Computed values

At the r2SCAN+rVV10 level, Sc2OsCd (P4/mmm) shows an E_form of -0.48 eV per atom.
At the r²SCAN level, hexagonal TcMnOs6 (P-6m2) shows a K0 of 359 GPa.
At the r²SCAN level, orthorhombic Ta3BN (Cmcm) shows a D_calc of 15.04 g cm⁻³, an energy above the convex hull of competing phases of 46 meV/atom, an E_coh per atom of 7.90 eV per atom and a N(EF) of 0.31 per eV per atom.
According to AFQMC on cohesion (with the RPA's size correction), orthorhombic SrCd2O3 (Immm) has an AFQMC atomization energy per atom of 3.87 eV per atom and a correlation fraction of the cohesive energy (E_coh^corr/E_coh) of 46 %.